Simulation summary

compound; system; functional; remark; result
reaction RuO(dmpd)* → Ru(dmpd)* + O* on Ru(10-15); dmpd: 2,4-dimethylpentadienyl; RPBE//rev-vdW-DF2; the barrier may be too low, as DFT didn't follow the whole path; activation energy from the adsorbed reactant 0.44 eV
dissociation of adsorbed SiH3I into adsorbed SiH2I and an adsorbed H atom on Ni-terminated δ-Ni2Si(100) (axes b < a < c); -; optB88-vdW//rev-vdW-DF2; "the same calculation in rev-vdW-DF2 missed its lab check; it probably has a faster way to split"; "activation energy from the adsorbed reactant 0.01 eV; apparent activation energy relative to the gas-phase reactant -2.10 eV"
Mo(CO)2* dissociation into Mo(CO)* and CO* on Mo(321); -; optB88-vdW//rev-vdW-DF2; "the same calculation in rev-vdW-DF2 missed its lab check; the saddle has no imaginary mode on a rigid slab"; activation energy from the adsorbed reactant 0.62 eV
the reaction NH2* → NH* + H* on Rh(111) precovered with 7.9 NH per nm²; 1.01 nm² cell; optB88-vdW//rev-vdW-DF2; "the same calculation in rev-vdW-DF2 missed its lab check on clean surfaces' barriers; the layer rearranges into a higher form than its reference, and a lower one may exist; the barrier may be too high, as the path starts above the reactants' lowest state"; activation energy from the adsorbed reactant 1.53 eV
the reaction SiH3SiH2SiH2* → SiH3SiH2* + SiH2* on Ni/Si-terminated NiSi(111); -; RPBE//rev-vdW-DF2; the surface itself rearranges; activation energy from the adsorbed reactant 0.59 eV
the reaction TiCl3* → TiCl2* + Cl* on Si-terminated C54-TiSi2(111) precovered with 13.2 Si per nm²; 1.36 nm² cell; rev-vdW-DF2; "this method missed its lab check on clean surfaces' barriers; the search may have missed a lower arrangement of the layer"; activation energy from the adsorbed reactant 0.74 eV
elementary step CCHCHCHCC* + * → CCHCHCHC* + C* on Ir(211); -; RPBE//rev-vdW-DF2; -; activation energy from the adsorbed reactant 0.50 eV
decomposition of surface-bound CH3CH(CH3)OH to surface-bound CH3C(CH3)OH and hydrogen adatom on W(110); -; RPBE//rev-vdW-DF2; -; "activation energy from the adsorbed reactant 1.17 eV; apparent activation energy relative to the gas-phase reactant 0.91 eV"